Computed values

With SevenNet-0+D3(BJ) (machine-learned potential), we obtain for rhombohedral MgSnN2 (R3m) (uniaxial [0001] strain of +1%) a volume of 14.2 Å³/atom.
With DFT-PBE, we obtain for trigonal InGaPSb (P3m1) ((0001) biaxial strain, ε = -2%) a volume of 27.5 Å³/atom.
With PET-OMAD-S (machine-learned potential), we obtain for monoclinic Ge3Si8C (Cm) (uniaxial [100] strain of -4.5%) a volume of 19.3 Å³/atom.
Calculations on rhombohedral InSbNi2O6 (R3) ((0001) biaxial strain, ε = -1%) with MACE-MPA-0 (machine-learned potential) yield a volume of 11.3 Å³/atom.